Computed values

crystal  symmetry  system  theory  result
TlSe-type InTe  -  uniaxially strained by +1.6% along [001]  r2SCAN  photon energy at which the absorption coefficient reaches 10 μm⁻¹ 1.863 eV; optical reflectivity at a wavelength of 589 nm 41.69 %; n at 589 nm 4.532; extinction coefficient at 589 nm 0.696; n at 193 nm 1.030; extinction coefficient at 193 nm 2.142
SrCu4CS  P-6m2  -  r2SCAN  ΔEf 0.42 eV atom⁻¹
Rh6YGe4  P-6m2  -  r2SCAN  mass density 9.777 g/cm3; average distance from each atom to its closest neighbor 2.520 Å; unit-cell edge length a 7.155 Å; c-axis lattice parameter 3.819 Å; average distance from the Y site to its 12 nearest neighbors 3.108 Å
WBaAs3  C2/m  -  r2SCAN  V/N 29.0 Å^3/atom
Co4Hf5Ge  P4/mmm  -  r2SCAN  mean density of states in a window of roughly ±0.2 eV centred on EF 0.488 states/eV per atom; DOS spin polarization near EF 19.59 %; maximum spin magnetic moment on a single atom 1.276 Bohr magnetons
Sn3Zr2Se10  C2/m  -  rev-vdW-DF2  ΔEf -0.73 eV atom⁻¹
NiPd3PtFe5  P4mm  -1.5% equibiaxial strain in (100)  r2SCAN  net magnetization 1.72 Bohr magnetons per atom
RhCuCs2F6  Fm-3m  -  WC  V/N 14.9 Å^3/atom
EuOBr  P4/nmm  uniaxially strained by +0.8% along [001]  MGGAC  computed Eg 0.35 eV
FeIr4In3  P4/mmm  -  WC  mean density of states in a window of roughly ±0.2 eV centred on EF 0.450 states/eV per atom; DOS spin polarization near EF -23.83 %; maximum spin magnetic moment on a single atom 3.196 Bohr magnetons
Pd3Ir  Pm-3m  -  rMS-RPBEl  mean density of states in a window of roughly ±0.2 eV centred on EF 1.264 states/eV per atom
RuPt2CoGe2  P-6m2  -  MACE-MPA-0 (machine-learned potential)  V/N 14.1 Å^3/atom